First-principles data

| Crystal | Space group | System | Functional | Remark | E_form [eV] |
|---|---|---|---|---|---|
| orthorhombic In3Ga3PSb5 | Pmm2 | neutral In-site vacancy (V_In) (next to 4 Sb), relative to the pure elements, supercell of 24 atoms | HSE06 hybrid DFT | doubtful: it includes the strain energy of another functional's geometry | 2.87 |
| TaV5C6 | C2/m | neutral V vacancy (site 3 of 3), 36-atom cell, from the pure elements | HSE06 hybrid DFT | doubtful: it includes the strain energy of another functional's geometry | 4.85 |
| tetragonal CaIr2Sn2 | P4/nmm | neutral Ir-on-Sn antisite (Ir_Sn) (4-fold site), relative to the pure elements, supercell of 30 atoms | PET-OMat-S (machine-learned potential) | - | 1.06 |
| monoclinic TiCu2Al | P2/m | neutral Ti-site vacancy (V_Ti), relative to the pure elements, supercell of 36 atoms | HSE06 hybrid DFT | doubtful: it includes the strain energy of another functional's geometry | 0.83 |